First-principles data

hexagonal Ti<sub>3</sub>Rh<sub>2</sub>In<sub>3</sub> (P-62m, No. 189), niobium substitutional on titanium, site fraction 1/9 | r²SCAN+D3(BJ) | substitution energy E<sub>sub</sub> 0.86 eV
Ag2Cu3Al2 (R3m), neutral C interstitial, 28-atom cell, from the pure elements | optB88-vdW (remark: doubtful: it includes the strain energy of another functional's geometry) | formation enthalpy 1.98 eV